Simulation summary

PBEsol+D3 gives SrCa2In2As4 (space group P1, No. 1) (chemically ordered, P1) (remark: doubtful: it includes the strain energy of another functional's geometry) an energy relative to the C2/m order of -6.462 meV/atom.
BEEF-vdW gives SrCaSe4 (space group P4/mmm) (remark: doubtful: it includes the strain energy of another functional's geometry) an energy relative to the C2/m order of 5.863 meV/atom.